Calculations on CsBa2F5 [I4/mmm] with HSE06 yield a computed minimum direct energy gap of 7.956 eV.

Calculations on MnPd2PtO6 [Cmmm] with HSE06 (remark: doubtful) yield a computed band gap Eg of 0.3 eV.